- GeHf2N4 [P21/m, no. 11]: DFT-PBE (remark: doubtful) E_form -0.91 eV atom⁻¹
- MgAg7 [P-6m2, no. 187]: DFT-PBEsol E_form -0.09 eV atom⁻¹
- Al3PBiSb [P3m1, no. 156]: DFT (LDA) (remark: doubtful: it includes the strain energy of another functional's geometry) E_form -0.12 eV atom⁻¹
- TaTiSi4 [Amm2, no. 38]: DFT-PBEsol (remark: doubtful: it includes the strain energy of another functional's geometry) E_form -0.53 eV atom⁻¹
- Ge5As3 [P4/mmm, no. 123], ordering with P4/mmm symmetry, 42% of pairs unlike: PET-OMAD-S (machine-learned potential) E_form 0.11 eV atom⁻¹
- YVO3 [P63/mmc]: DFT-PBE (remark: doubtful: it includes the strain energy of another functional's geometry) E_form -2.94 eV atom⁻¹
- Mn2GaAlO5 [P63/mmc]: PBE+U E_form -2.29 eV atom⁻¹
- Sn3GeSi [R3m, no. 160]: PET-OMat-S (machine-learned potential) E_form 0.09 eV atom⁻¹
- AsGe2BiSe5 [P3m1, no. 156]: rev-vdW-DF2 E_form -0.22 eV atom⁻¹
- InGa3Sb3As [Amm2]: PBE+D3 E_form -0.15 eV atom⁻¹
- GaMg3C [Pm-3m, no. 221]: DFT-PBEsol E_form 0.14 eV atom⁻¹
- AlTaCSi [R3m]: PET-OMAD-S (machine-learned potential) E_form -0.23 eV atom⁻¹
- Sc4C2TeSe [R3m]: PET-OMAD-S (machine-learned potential) E_form -0.54 eV atom⁻¹
- GeSc2Te4 [I-4m2, no. 119]: SCAN (remark: doubtful: it includes the strain energy of another functional's geometry) E_form -0.89 eV atom⁻¹
- Ti2ZrHfGe2Si6 [C2, no. 5]: SCAN (remark: doubtful: it includes the strain energy of another functional's geometry) E_form -0.47 eV atom⁻¹
- Hg2Mg4SeSTe4 [C2, no. 5]: DFT (r2SCAN) E_form -0.83 eV atom⁻¹
- WZrB4 [P-6m2, no. 187]: DFT-PBE E_form -0.49 eV atom⁻¹
- Sn2ThO6 [P-31m, no. 162]: SevenNet-0 (machine-learned potential) E_form -2.38 eV atom⁻¹
- Ti3HfSi4 [Pmc21, no. 26]: PW91 (remark: doubtful: it includes the strain energy of another functional's geometry) E_form -0.74 eV atom⁻¹
- MgGePb2N4 [Aem2, no. 39]: optB88-vdW E_form 0.09 eV atom⁻¹
- SnGe2S3 [C2/m, no. 12]: DFT (LDA) E_form -0.37 eV atom⁻¹
- GaAlInScN4 [P2/m, no. 10]: WC E_form -0.96 eV atom⁻¹
- Cd5Se2Te3 [R-3m, no. 166]: DFT (LDA) E_form -0.32 eV atom⁻¹
- Nb2ZrHfSi4 [Pmmm, no. 47]: DFT-PBE (remark: doubtful: it includes the strain energy of another functional's geometry) E_form -0.40 eV atom⁻¹
- MoTaSe2S2, 2D sheet: r2SCAN+rVV10 (remark: doubtful: it includes the strain energy of another functional's geometry) E_form -0.92 eV atom⁻¹
- HfNbWC3 [P3m1]: SCAN (remark: doubtful: it includes the strain energy of another functional's geometry) E_form -0.51 eV atom⁻¹
- Pt5La [P6/mmm, no. 191]: DFT-PBE (remark: doubtful: it includes the strain energy of another functional's geometry) E_form -0.70 eV atom⁻¹
- As2S2Te [I41md, no. 109]: DFT-PBEsol E_form 0.15 eV atom⁻¹
- Tl2Te5 [I4/m]: DFT-PBE E_form -0.03 eV atom⁻¹
- ZnSnO2 [P4/nmm, no. 129]: r2SCAN+D3(BJ) (remark: doubtful: it includes the strain energy of another functional's geometry) E_form -1.35 eV atom⁻¹
- cubic perovskite NaSbO3: vdW-DF2 (remark: doubtful: it includes the strain energy of another functional's geometry) E_form -1.24 eV atom⁻¹
- YScAl2N4 [C2]: SevenNet-0 (machine-learned potential) E_form -1.38 eV atom⁻¹